First-principles data

Crystal	Space group	System	expt.	Theory	Heat of formation [eV/atom]
Sb8S3	R-3m, no. 166	-	-	vdW-DF3-opt2	-0.10
Nb3GaC2	P63/mmc, no. 194	-	-	DFT (r2SCAN)	-0.64
NdCoSi3	I4mm	-	-	DFT (r2SCAN)	-0.61
InAsTe3	P21/m, no. 11	-	-	vdW-DF-cx	-0.12
Lu6Ni2Sn	Immm, no. 71	-	-	DFT (r2SCAN)	-0.42
KBiTe2	R-3m	-	-	r2SCAN+rVV10	-0.73
Ruddlesden-Popper SrLa2Al2O7	-	-	-	r2SCAN+rVV10	-3.58
Mg2Ni6B	Fm-3m, no. 225	-	-	DFT (r2SCAN)	-0.23
La3Nb8O24	C2/m, no. 12	-	-	DFT (r2SCAN)	-3.15
ThHg2Sn	I4/mmm, no. 139	-	-	DFT (r2SCAN)	-0.32
Mg3FeO4	I4/mcm, no. 140	-	-	r2SCAN+U	-2.63
CrB-type PrNi	-	-	formation enthalpy -56.2 kJ/mol (CrB type)	DFT (r2SCAN)	-0.24
V3MoO6	R3, no. 146	-	-	r2SCAN+U+rVV10	-2.37
Li4B2O5	C2/c, no. 15	-	-	r2SCAN+rVV10	-2.46
GeMoO4	I41md, no. 109	-	-	r2SCAN+U	-1.95
Sr2GaGeN	P21/m, no. 11	-	-	DFT (r2SCAN)	-0.81
Sc4Ag2O	I4/mmm, no. 139	-	-	DFT (r2SCAN)	-0.98
Ti3SnO	Pm-3m, no. 221	-	-	DFT (r2SCAN)	-1.27
SiTe	Cmcm	-	-	r2SCAN+rVV10	0.04
NaCl-type AgF	-	-	formation enthalpy -204.6 kJ/mol (298 K)	hybrid DFT (HSE06)	-1.06
MnPd5Zn2	I4/mmm, no. 139	-	-	DFT (r2SCAN)	-0.51
Na2MgCl4	Pbam, no. 55	-	-	DFT (r2SCAN)	-2.12
TiV3	P4/nmm, no. 129	nonmagnetic calculation	-	DFT (r2SCAN)	0.04
ordered Ba0.75Sr0.25TiO3	I4mm, no. 107	-	-	DFT (r2SCAN)	-3.41
DyPtAl	Pnma, no. 62	-	-	DFT (r2SCAN)	-1.26
MnCoGa	P-3m1	no spin	-	DFT (r2SCAN)	0.24
weberite Ca2Sb2O7	-	-	-	DFT (r2SCAN)	-2.36
BaLa2Co	P-3m1, no. 164	-	-	DFT (r2SCAN)	0.04
Ge2Te3	C2/m, no. 12	-	-	r2SCAN+rVV10	0.00
marcasite-type RuP2	Pnnm	-	-	DFT (r2SCAN)	-0.69
La3Ge2Si2	C2/m, no. 12	-	-	DFT (r2SCAN)	-0.86
FeNiP	P-62m, no. 189	-	-	DFT (r2SCAN)	-0.42